Computed values

At the DFT-r2SCAN level, ordered KSn0.5Ge0.5Cl3 [Pm, no. 6] ((100) plane strained biaxially by +1.5%, remaining dimensions unchanged) shows a ⟨d_NN⟩ of 2.592 Å, a d_min(Cl–first shell) of 2.325 Å and a maximum distance from Cl to its first-shell neighbors of 2.558 Å. At the DFT-PBEsol level, GaAl2As3 [P3m1, no. 156] ((0001) plane strained biaxially by +2.4%, remaining dimensions unchanged) shows a ⟨d_NN⟩ of 2.484 Å, a d_min(Al–first shell) of 2.479 Å and a maximum distance from Al to its first-shell neighbors of 2.507 Å. At the DFT-r2SCAN level, a 2D slab of carbon (C) (under an in-plane biaxial strain of +1.6%) shows a ⟨d_NN⟩ of 1.442 Å, a thickness excluding van der Waals radii of 0.000 Å, a d_min(C–first shell) of 1.442 Å and a maximum distance from C to its first-shell neighbors of 1.442 Å. According to DFT-PBE, cubic strontium difluoride [Fm-3m, no. 225] ((001) plane strained biaxially by +1.5%, remaining dimensions unchanged) has a ⟨d_NN⟩ of 2.558 Å, a d_min(F–first shell) of 2.558 Å and a maximum distance from F to its first-shell neighbors of 2.558 Å. According to DFT-PBEsol, VSi3C4 [P3m1, no. 156] (constrained to the TaSi3C4 lattice) has a ⟨d_NN⟩ of 1.928 Å and an avg. NN distance at the V site (4 neighbors) of 1.977 Å. At the DFT-PBEsol level, a 2D slab of RuNiCl6 (under an in-plane biaxial strain of -0.5%) shows a ⟨d_NN⟩ of 2.273 Å, a thickness excluding van der Waals radii of 2.540 Å, a d_min(Cl–first shell) of 2.267 Å and a maximum distance from Cl to its first-shell neighbors of 2.313 Å. According to DFT-PBE, TiNbGe2Si2 [C2, no. 5] ((100) plane strained biaxially by +1.6%, remaining dimensions unchanged) has a ⟨d_NN⟩ of 2.625 Å, a d_min(Ge–first shell) of 2.614 Å and a maximum distance from Ge to its first-shell neighbors of 3.426 Å. According to DFT-PBE, NiNbMo2 [Fm-3m, no. 225] (constrained to the TiNbMo2 lattice) has a ⟨d_NN⟩ of 2.769 Å and an avg. NN distance at the Ni site (8 neighbors) of 2.769 Å. At the DFT-PBE level, MgZnSn2O6 [Cm] (on the lattice of ZnCdSn2O6) shows a ⟨d_NN⟩ of 2.041 Å and an avg. NN distance at the Mg site (4 neighbors) of 2.028 Å. According to DFT-PBEsol, Ge2SnSe2Te [Imm2, no. 44] (strained +4.5% in shear between [001] and [100]) has a ⟨d_NN⟩ of 2.742 Å, a d_min(Te–first shell) of 2.779 Å and a maximum distance from Te to its first-shell neighbors of 3.347 Å. According to DFT-PBEsol, α-GeTe [R3m] (+2% biaxial strain in the (0001) plane, other dimensions held) has a ⟨d_NN⟩ of 2.858 Å, a d_min(Te–first shell) of 2.858 Å and a maximum distance from Te to its first-shell neighbors of 3.160 Å. According to DFT-PBEsol, Rb2PbO3 [Cmcm, no. 63] (+1.6% axial strain along [100] at fixed cross-section) has a ⟨d_NN⟩ of 2.324 Å, a d_min(Pb–first shell) of 2.034 Å and a maximum distance from Pb to its first-shell neighbors of 2.195 Å. At the DFT-PBE level, TiSn3S8 [R-3m, no. 166] (constrained to the HfSn3S8 lattice) shows a ⟨d_NN⟩ of 2.539 Å and an avg. NN distance at the Ti site (6 neighbors) of 2.498 Å. At the DFT-PBEsol level, ordered Ta0.5Nb0.5SbO5 [Pm, no. 6] ((100) plane strained biaxially by +1.5%, remaining dimensions unchanged) shows a ⟨d_NN⟩ of 1.938 Å, a d_min(O–first shell) of 1.865 Å and a maximum distance from O to its first-shell neighbors of 2.241 Å. At the DFT-PBEsol level, ordered Ti0.5Hf0.5Si2 [F222, no. 22] (constrained to the TiNbSi4 lattice) shows a ⟨d_NN⟩ of 2.535 Å and an avg. NN distance at the Hf site (10 neighbors) of 2.681 Å. At the r2SCAN+rVV10 level, iron diiodide (FeI2) [P-3m1, no. 164] (+2% axial strain along [11-20] at fixed cross-section) shows a ⟨d_NN⟩ of 2.810 Å, a d_min(I–first shell) of 2.810 Å and a maximum distance from I to its first-shell neighbors of 2.837 Å. At the DFT-PBEsol level, cubic BaZrO3 [Pm-3m] (+2.4% uniaxial strain along [111], other dimensions held) shows a ⟨d_NN⟩ of 2.282 Å, a d_min(Zr–first shell) of 2.112 Å and a maximum distance from Zr to its first-shell neighbors of 2.112 Å. At the DFT-PBE level, a 2D slab of WZrS4 (constrained to the WMoS4 lattice) shows a ⟨d_NN⟩ of 2.430 Å, a thickness excluding van der Waals radii of 3.383 Å and an avg. NN distance at the Zr site (6 neighbors) of 2.509 Å. According to DFT-PBEsol, BaSnSTe [Pmm2] (on the lattice of BaNiSTe) has a ⟨d_NN⟩ of 2.648 Å and an avg. NN distance at the Sn site (5 neighbors) of 2.673 Å. At the DFT-PBE level, tantalum(III) nitride (TaN) [P63/mmc, no. 194] (constrained to the HfN lattice) shows a ⟨d_NN⟩ of 2.277 Å and an avg. NN distance at the Ta site (6 neighbors) of 2.277 Å. At the DFT-PBEsol level, Ge3Si3N8 [R3] (-3.6% uniaxial strain along [0001], other dimensions held) shows a ⟨d_NN⟩ of 1.749 Å, a d_min(Ge–first shell) of 1.801 Å and a maximum distance from Ge to its first-shell neighbors of 1.831 Å. According to DFT-PBEsol, ordered Sc0.5Al0.5N [P3m1, no. 156] (constrained to the InAlN2 lattice) has a ⟨d_NN⟩ of 1.987 Å and an avg. NN distance at the Sc site (4 neighbors) of 2.089 Å. At the DFT-PBEsol level, ordered AlAs0.5Sb0.5 [R3m, no. 160] (constrained to the Ga2AsSb lattice) shows a ⟨d_NN⟩ of 2.506 Å and an avg. NN distance at the Al site (4 neighbors) of 2.556 Å. At the DFT-r2SCAN level, Ag2Cu3InSn2 [Pm, no. 6] (strained +1.5% in shear between [001] and [010]) shows a ⟨d_NN⟩ of 2.646 Å, a d_min(In–first shell) of 2.746 Å and a maximum distance from In to its first-shell neighbors of 2.941 Å.